Computed values

## SrZnO2 [Pnma]
DFT (r2SCAN) results
magnetic moment per atom: 0.0 μB per atom

## YCuSn [P63mc]
r²SCAN+rVV10 results
magnetic moment per atom: 0.0 μB per atom

## Be$_{2}$OsRe$_{3}$Zr$_{3}$ [No. 95]
DFT (r2SCAN) results
magnetic moment per atom: 0.0 μB per atom

## Fe$_{2}$LaBaO$_{5}$ [No. 123]
DFT (r2SCAN) results
magnetic moment per atom: 0.0 μB per atom